First-principles data

monoclinic YSc2N3 [P2/m, no. 10] was studied in r²SCAN, where its cell length a equals 5.696 Å, its cell length b equals 3.290 Å, its length of lattice vector c equals 8.054 Å, its density equals 4.859 g/cm3, its avg. NN distance r_NN equals 2.298 Å and its β angle of the conventional unit cell equals 90.08 deg.

Nb2O5 [P21/m] was studied in PBE+D3(BJ) (remark: without LO-TO splitting), where its top zone-centre optical mode equals 971 1/cm. Measurements on Nb2O5 (H, P2/m) find a highest zone-centre phonon of 995 cm⁻¹ (298 K).

Within LDA, K2Se [P63/mmc] is found to have a density of 3.049 g/cm3, an avg. NN distance r_NN of 3.212 Å, a cell length a of 5.320 Å, a length of lattice vector c of 6.985 Å and a mean distance d_avg of the 3 nearest atoms from the Se site of 3.071 Å. As measured, K2Se (phase not stated) has a density of 2.29 g/cm³ (cubic).

tetragonal Sr2TiRuO6 [P4/mmm, no. 123] was studied in HSE06 (remark: doubtful: a missing or small moment may come from starting with too little spin, or none), where its maximum spin magnetic moment on a single atom equals 0.095 μB.